Simulation summary

Within binary-encounter-Bethe (BEB) theory on G0W0 levels//ωB97X-D3(BJ), gaseous SiMe3(NEt2) (name: (diethylamino)trimethylsilane) (remark: not checked against measurements) is found to have a total electron ionization cross section at 70 eV of 27.7 Å², a total electron ionization cross section at 100 eV of 26.7 Å², a total electron ionization cross section at 200 eV of 20.8 Å², a total electron ionization cross section at 500 eV of 12.0 Å² and a total electron ionization cross section at 1000 eV of 7.23 Å².

Within binary-encounter-Bethe (BEB) theory on G0W0 levels//ωB97X-D3(BJ), gaseous Ru(PF3)3 (name: tris(trifluorophosphine)ruthenium) (remark: not checked against measurements; a ground state's spin is unsure) is found to have a total electron ionization cross section at 70 eV of 23.0 Å², a total electron ionization cross section at 100 eV of 24.0 Å², a total electron ionization cross section at 200 eV of 21.3 Å², a total electron ionization cross section at 500 eV of 13.7 Å² and a total electron ionization cross section at 1000 eV of 8.63 Å².

Within binary-encounter-Bethe (BEB) theory on G0W0 levels//ωB97X-D3(BJ), gaseous OPh (name: phenoxyl radical) (remark: not checked against measurements) is found to have a total electron ionization cross section at 70 eV of 14.6 Å², a total electron ionization cross section at 100 eV of 14.4 Å², a total electron ionization cross section at 200 eV of 11.6 Å², a total electron ionization cross section at 500 eV of 6.91 Å² and a total electron ionization cross section at 1000 eV of 4.21 Å².

gaseous RuCl2(CO) (name: carbonyldichlororuthenium) was studied in binary-encounter-Bethe (BEB) theory on G0W0 levels//ωB97X-D3(BJ) (remark: not checked against measurements), where its total electron ionization cross section at 70 eV equals 15.2 Å², its total electron ionization cross section at 100 eV equals 14.9 Å², its total electron ionization cross section at 200 eV equals 12.0 Å², its total electron ionization cross section at 500 eV equals 7.11 Å² and its total electron ionization cross section at 1000 eV equals 4.33 Å².

gaseous Si(O)Me (name: methyloxosilicon) was studied in binary-encounter-Bethe (BEB) theory on G0W0 levels//ωB97X-D3(BJ) (remark: not checked against measurements), where its total electron ionization cross section at 70 eV equals 8.02 Å², its total electron ionization cross section at 100 eV equals 7.81 Å², its total electron ionization cross section at 200 eV equals 6.20 Å², its total electron ionization cross section at 500 eV equals 3.64 Å² and its total electron ionization cross section at 1000 eV equals 2.20 Å².

gaseous PCl2(SH) (name: dichloro(sulfanyl)phosphine) was studied in binary-encounter-Bethe (BEB) theory on G0W0 levels//ωB97X-D3(BJ) (remark: not checked against measurements), where its total electron ionization cross section at 70 eV equals 14.4 Å², its total electron ionization cross section at 100 eV equals 13.6 Å², its total electron ionization cross section at 200 eV equals 10.3 Å², its total electron ionization cross section at 500 eV equals 5.76 Å² and its total electron ionization cross section at 1000 eV equals 3.43 Å².

gaseous Co(OAc)3 (name: tris(acetato)cobalt) was studied in binary-encounter-Bethe (BEB) theory on Hartree-Fock orbitals with an ωB97M-V threshold (remark: not checked against measurements; its ionization threshold is unsure), where its total electron ionization cross section at 70 eV equals 21.4 Å², its total electron ionization cross section at 100 eV equals 22.2 Å², its total electron ionization cross section at 200 eV equals 19.4 Å², its total electron ionization cross section at 500 eV equals 12.4 Å² and its total electron ionization cross section at 1000 eV equals 7.77 Å².

gaseous cyclohexene was studied in binary-encounter-Bethe (BEB) theory on G0W0 levels//ωB97X-D3(BJ) (remark: not checked against measurements), where its total electron ionization cross section at 70 eV equals 16.3 Å², its total electron ionization cross section at 100 eV equals 15.7 Å², its total electron ionization cross section at 200 eV equals 12.3 Å², its total electron ionization cross section at 500 eV equals 7.16 Å² and its total electron ionization cross section at 1000 eV equals 4.32 Å².

Within binary-encounter-Bethe (BEB) theory on G0W0 levels//ωB97X-D3(BJ), gaseous SiF2I (name: difluoroiodosilyl radical) (remark: not checked against measurements) is found to have a total electron ionization cross section at 70 eV of 9.81 Å², a total electron ionization cross section at 100 eV of 9.53 Å², a total electron ionization cross section at 200 eV of 7.64 Å², a total electron ionization cross section at 500 eV of 4.56 Å² and a total electron ionization cross section at 1000 eV of 2.79 Å².

Within binary-encounter-Bethe (BEB) theory on G0W0 levels//ωB97X-D3(BJ), gaseous P(NH2)(OtBu)2 (name: aminobis(tert-butoxy)phosphine) (remark: not checked against measurements) is found to have a total electron ionization cross section at 70 eV of 33.1 Å², a total electron ionization cross section at 100 eV of 32.4 Å², a total electron ionization cross section at 200 eV of 25.8 Å², a total electron ionization cross section at 500 eV of 15.2 Å² and a total electron ionization cross section at 1000 eV of 9.21 Å².

gaseous MnI3 (name: manganese triiodide) was studied in binary-encounter-Bethe (BEB) theory on G0W0 levels//ωB97X-D3(BJ) (remark: not checked against measurements; spin-contaminated), where its total electron ionization cross section at 70 eV equals 19.3 Å², its total electron ionization cross section at 100 eV equals 17.9 Å², its total electron ionization cross section at 200 eV equals 13.4 Å², its total electron ionization cross section at 500 eV equals 7.65 Å² and its total electron ionization cross section at 1000 eV equals 4.59 Å².

gaseous SnMe(OMe) (name: methoxo(methyl)tin) was studied in binary-encounter-Bethe (BEB) theory on G0W0 levels//ωB97X-D3(BJ) (remark: not checked against measurements), where its total electron ionization cross section at 70 eV equals 12.7 Å², its total electron ionization cross section at 100 eV equals 12.2 Å², its total electron ionization cross section at 200 eV equals 9.46 Å², its total electron ionization cross section at 500 eV equals 5.46 Å² and its total electron ionization cross section at 1000 eV equals 3.29 Å².

gaseous WCl4(NH2) (name: amidotetrachlorotungsten) was studied in binary-encounter-Bethe (BEB) theory on G0W0 levels//ωB97X-D3(BJ) (remark: not checked against measurements), where its total electron ionization cross section at 70 eV equals 21.6 Å², its total electron ionization cross section at 100 eV equals 20.7 Å², its total electron ionization cross section at 200 eV equals 16.1 Å², its total electron ionization cross section at 500 eV equals 9.27 Å² and its total electron ionization cross section at 1000 eV equals 5.57 Å².

gaseous ZrCl3(NC4H8) (name: trichloro(pyrrolidino)zirconium) was studied in binary-encounter-Bethe (BEB) theory on G0W0 levels//ωB97X-D3(BJ) (remark: not checked against measurements), where its total electron ionization cross section at 70 eV equals 27.4 Å², its total electron ionization cross section at 100 eV equals 26.5 Å², its total electron ionization cross section at 200 eV equals 20.7 Å², its total electron ionization cross section at 500 eV equals 12.0 Å² and its total electron ionization cross section at 1000 eV equals 7.24 Å².

Within binary-encounter-Bethe (BEB) theory on G0W0 levels//ωB97X-D3(BJ), gaseous AsCl2(SMe) (name: dichloro(methanethiolato)arsine) (remark: not checked against measurements) is found to have a total electron ionization cross section at 70 eV of 17.7 Å², a total electron ionization cross section at 100 eV of 16.7 Å², a total electron ionization cross section at 200 eV of 12.7 Å², a total electron ionization cross section at 500 eV of 7.14 Å² and a total electron ionization cross section at 1000 eV of 4.25 Å².

gaseous AuMe(CNMe) (name: methyl(methyl isocyanide)gold) was studied in binary-encounter-Bethe (BEB) theory on G0W0 levels//ωB97X-D3(BJ) (remark: not checked against measurements), where its total electron ionization cross section at 70 eV equals 17.6 Å², its total electron ionization cross section at 100 eV equals 17.2 Å², its total electron ionization cross section at 200 eV equals 13.7 Å², its total electron ionization cross section at 500 eV equals 8.15 Å² and its total electron ionization cross section at 1000 eV equals 4.96 Å².

gaseous RuMe(CO)2 (name: dicarbonyl(methyl)ruthenium) was studied in binary-encounter-Bethe (BEB) theory on G0W0 levels//ωB97X-D3(BJ) (remark: not checked against measurements), where its total electron ionization cross section at 70 eV equals 15.9 Å², its total electron ionization cross section at 100 eV equals 15.7 Å², its total electron ionization cross section at 200 eV equals 12.9 Å², its total electron ionization cross section at 500 eV equals 7.83 Å² and its total electron ionization cross section at 1000 eV equals 4.80 Å².

gaseous RhF(NH2) (name: amidofluororhodium) was studied in binary-encounter-Bethe (BEB) theory on G0W0 levels//ωB97X-D3(BJ) (remark: not checked against measurements; a ground state's spin is unsure), where its total electron ionization cross section at 70 eV equals 10.0 Å², its total electron ionization cross section at 100 eV equals 10.1 Å², its total electron ionization cross section at 200 eV equals 8.57 Å², its total electron ionization cross section at 500 eV equals 5.34 Å² and its total electron ionization cross section at 1000 eV equals 3.31 Å².

Within binary-encounter-Bethe (BEB) theory on G0W0 levels//ωB97X-D3(BJ), gaseous CHBrI (name: bromoiodomethyl radical) (remark: not checked against measurements) is found to have a total electron ionization cross section at 70 eV of 12.1 Å², a total electron ionization cross section at 100 eV of 11.2 Å², a total electron ionization cross section at 200 eV of 8.29 Å², a total electron ionization cross section at 500 eV of 4.61 Å² and a total electron ionization cross section at 1000 eV of 2.73 Å².